First-principles data

1. thermal ALD of Mo on Mo(110) from Mo(PhEt)2, then O2, then NH3, doses: 10 Pa for 2 s then 100 Pa for 10 s then 100 Pa for 10 s, with 5 s purges, PhEt: ethylbenzene: a mean-field microkinetic model on rev-vdW-DF2 (worse than guessing on published processes) (remark: this model missed its lab check; the model has no sink for the precursor's carbon, so any that stays limits growth; no sign that the precursor is stable; saturation is unsure, as dense layers rebuild the surface; rests on which adsorbates are assumed to crowd each other; the precursor may go on decomposing, so the real window may end far lower; the film may be impure) atomic layer deposition window, upper temperature (scanned 50–400 °C) 400 °C